Simulation summary

Crystal	Functional	Remark	Result
AlGaP (75% Al)/AlP interface, (001) orientation, at the in-plane lattice constant of Al0.75Ga0.25P	HSE06 + SOC	-	electron barrier from the first layer into the second -0.148 eV; hole barrier from the first layer into the second 0.145 eV; calculated first layer's gap 2.242 eV; calculated second layer's gap 2.239 eV
PbSnO3/BaZr0.75Sn0.25O3 interface, (001) orientation, at the in-plane lattice constant of BaZr0.75Sn0.25O3	a dielectric-dependent hybrid + SOC	this method failed a lab check: barrier for electrons	electron barrier from the first layer into the second 1.857 eV
In0.1875Al0.8125As0.125P0.875/In0.0625Al0.9375As0.625P0.375 interface, (001) orientation, at the in-plane lattice constant of GaAs	HSE06 + SOC	-	electron barrier from the first layer into the second 0.102 eV; hole barrier from the first layer into the second -0.134 eV; calculated first layer's gap 2.012 eV; calculated second layer's gap 1.980 eV
InAlAs (81.25% In)/In0.875Ga0.125As0.875P0.125 interface, (001) orientation, at the in-plane lattice constant of InAs	HSE06 + SOC	-	electron barrier from the first layer into the second -0.192 eV; hole barrier from the first layer into the second -0.063 eV; calculated first layer's gap 0.589 eV; calculated second layer's gap 0.333 eV
In0.5Al0.375Ga0.125As/In0.9375Al0.0625P on In0.9375Al0.0625P(110)	HSE06 + SOC	-	electron barrier from the first layer into the second 0.004 eV; hole barrier from the first layer into the second 0.299 eV; calculated first layer's gap 1.222 eV; calculated second layer's gap 1.525 eV
GaAs/In0.375Ga0.625As0.5625P0.4375 on GaAs(001)	HSE06 + SOC	-	electron barrier from the first layer into the second -0.078 eV; hole barrier from the first layer into the second 0.094 eV; calculated first layer's gap 1.304 eV; calculated second layer's gap 1.321 eV
GaAs/ZnSSe (75% Se) interface, (110) orientation, at the in-plane lattice constant of GaAs	HSE06 + SOC	this method failed a lab check: barrier for electrons	electron barrier from the first layer into the second 0.041 eV
Sr0.5Ca0.5SnO3/PbTiO3 interface, (001) orientation, at the in-plane lattice constant of Sr0.5Ca0.5SnO3	a dielectric-dependent hybrid + SOC	this method failed a lab check: barrier for electrons	electron barrier from the first layer into the second -0.437 eV